Calculated properties

We ran r²SCAN+rVV10 on wurtzite Al0.67Sc0.33N with Ga on 8.33% of the cation sites ((0001) film at -2% biaxial strain, one quasi-random Al28Sc16Ga4N48 cell, lowest unconstrained path found for polarization reversal in 48 formula units) and found that its average volume per cation in the transition-state structure is 23.13 Å^3, its c/a ratio at the transition state is 1.629 and its calculated band gap Eg (at the transition state) is 3.58 eV.
When polar orthorhombic (Pca21) ZrO2 with Y on 6.25% of the cation sites and compensating vacancies on 1.56% of the O sites ((111) film at -1% biaxial strain, one quasi-random Zr30Y2O63 cell, uniform polarization reversal through the tetragonal structure) is calculated with r²SCAN+rVV10, the average volume per cation in the transition-state structure is 33.95 Å^3 and the calculated band gap Eg (at the transition state) is 4.06 eV.
When t-phase Hf0.5Zr0.5O2 (P42/nmc) doped with 12.5% Al (cation-site basis) and 6.25% F (anion-site basis) (zero stress, one Hf14Zr14Al4O60F4 special quasirandom structure (SQS)) is calculated with r²SCAN+rVV10 (remark: the tetragonal cell is distorted, and is tetragonal only on average), the cell volume normalised by the number of cation sites is 33.05 Å^3.
We ran r²SCAN+rVV10 on tetragonal (P42/nmc) Hf0.5Zr0.5O2 with Al on 6.25% of the cation sites and compensating vacancies on 1.56% of the O sites (clamped to the polar phase's (111) plane at -1% biaxial strain, in its own lowest orientation, one quasi-random Hf15Zr15Al2O63 cell) (remark: the tetragonal cell is distorted, and is tetragonal only on average) and found that its cell volume normalised by the number of cation sites is 33.19 Å^3 and its mean of the two in-plane normal stresses (positive in tension) is 0.6 GPa.
We ran r²SCAN+rVV10 on charge-compensated Ca-doped tetragonal HfO2 (P42/nmc) with Ca on 3.12% of cation sites and vacancies on 1.56% of O sites (on a (111) polar-phase template at -3% epitaxial strain, in its own energetically favored orientation, one Hf31CaO63 quasirandom configuration) (remark: the tetragonal cell is distorted, and is tetragonal only on average) and found that its cell volume normalised by the number of cation sites is 33.94 Å^3 and its mean of the two in-plane normal stresses (positive in tension) is 1.4 GPa.
When polar orthorhombic (Pca21) ZrO2 with Ba on 3.12% of the cation sites and compensating vacancies on 1.56% of the O sites ((001) epitaxial film, 0% biaxial strain, alloy modeled by one Zr31BaO63 SQS) is calculated with r²SCAN+rVV10, the cell volume normalised by the number of cation sites is 34.22 Å^3, the average polar distortion amplitude per anion, measured from the fluorite positions is 0.290 Å and the mean of the two in-plane normal stresses (positive in tension) is 0.0 GPa.
When wurtzite-type Ga0.75Sc0.25N with charge-balanced vacancy concentrations of 2.08% on the cation sublattice and 2.08% on the N sublattice (zero stress, one Ga35Sc12N47 special quasirandom structure (SQS)) is calculated with r²SCAN+rVV10, the cell volume normalised by the number of cation sites is 24.13 Å^3, the c/a ratio is 1.592 and the mean internal coordinate u is 0.3896.
When O-deficient orthorhombic Pca2_1 ZrO2 with uncompensated vacancies on 4.69% of the O sites (Zr32O61 supercell, zero stress) is calculated with r²SCAN+rVV10, the cell volume normalised by the number of cation sites is 33.70 Å^3 and the average polar distortion amplitude per anion, measured from the fluorite positions is 0.318 Å.
We ran r²SCAN+rVV10 on polar orthorhombic (Pca21) ZrO2 with Pb on 9.38% of the cation sites and compensating vacancies on 4.69% of the O sites (zero stress, single Zr29Pb3O61 SQS, lowest-energy unconstrained switching path found, 32 f.u. reversed) and found that its average volume per cation in the transition-state structure is 34.23 Å^3 and its calculated band gap Eg (at the transition state) is 3.18 eV.
When wurtzite AlN with Er on 16.7% of the cation sites (stress-free, one quasi-random Al40Er8N48 cell, uniform polarization reversal through the layered hexagonal structure) is calculated with r²SCAN+rVV10 (remark: 4f levels left out), the average volume per cation in the transition-state structure is 21.71 Å^3, the c/a ratio at the transition state is 1.285 and the calculated band gap Eg (at the transition state) is 2.58 eV.
We ran r²SCAN+rVV10 on tetragonal (P42/nmc) Hf0.5Zr0.5O2 with Ce on 12.5% of the cation sites (clamped to the polar phase's (001) plane at -2% biaxial strain, in its own lowest orientation, one quasi-random Hf14Zr14Ce4O64 cell) and found that its cell volume normalised by the number of cation sites is 33.89 Å^3 and its mean of the two in-plane normal stresses (positive in tension) is -3.0 GPa.
We ran r²SCAN+rVV10 on zinc blende GaN doped with 4.17% Gd on the cation sites (zero stress, one Ga46Gd2N48 special quasirandom structure (SQS)) and found that its cell volume normalised by the number of cation sites is 23.14 Å^3.
We ran r²SCAN+rVV10 on Ge-doped polar orthorhombic (Pca2_1) ZrO2 with Ge on 3.12% of the cation sites and uncompensated vacancies on 3.12% of the O sites (zero stress, one Zr31GeO62 special quasirandom structure (SQS)) and found that its cell volume normalised by the number of cation sites is 33.98 Å^3 and its average polar distortion amplitude per anion, measured from the fluorite positions is 0.261 Å.
When polar orthorhombic (Pca21) HfO2 with Gd on 12.5% of the cation sites and compensating vacancies on 3.12% of the O sites ((001) film at -2% biaxial strain, one quasi-random Hf28Gd4O62 cell) is calculated with r²SCAN+rVV10, the cell volume normalised by the number of cation sites is 33.17 Å^3, the average polar distortion amplitude per anion, measured from the fluorite positions is 0.248 Å and the mean of the two in-plane normal stresses (positive in tension) is -9.1 GPa.
We ran r²SCAN+rVV10 on polar orthorhombic Hf0.25Zr0.75O2 with Ce substituting for 6.25% of the cations (stress-free, single Zr23Hf7Ce2O64 special quasirandom structure, collective polarization reversal through the Pbcm intermediate with oxygen crossing the cation planes) and found that its average volume per cation in the transition-state structure is 33.35 Å^3 and its calculated band gap Eg (at the transition state) is 2.43 eV.
We ran r²SCAN+rVV10 on wurtzite Al0.67Sc0.33N with 16.7% B on the cation sublattice (zero stress, one Al24Sc16B8N48 special quasirandom structure (SQS)) and found that its cell volume normalised by the number of cation sites is 21.72 Å^3, its c/a ratio is 1.505 and its mean internal coordinate u is 0.4084.